DFT results

Q: What does r²SCAN+rVV10 give for Cs₂H (Pbcn) (remark: the magnetic order is undecided)?
A: The magnetic moment is 0.28 μB/atom.

Q: What does r2SCAN give for HfPbO₃ (R3c)?
A: The magnetic moment is 0.00 μB/atom.

Q: What does PBEsol give for Au₄Ta₃Sc₃ (P4/mmm)?
A: The magnetic moment is 0.00 μB/atom.

Task: estimate the r²SCAN+rVV10 result for CdTe₃ (I4/mcm).
Answer: magnetic moment 0.00 μB/atom

Q: What does r2SCAN give for Nb₄CAs₃ (P6₃/mmc)?
A: The magnetic moment is 0.00 μB/atom.

Task: estimate the r²SCAN+rVV10 result for AuBr (F4̄3m).
Answer: magnetic moment 0.00 μB/atom

Task: estimate the r2SCAN result for NiAs-type AlP (P63/mmc).
Answer: magnetic moment 0.00 μB/atom

Q: What does r²SCAN+rVV10 give for SnSbTe (P3m1)?
A: The magnetic moment is 0.00 μB/atom.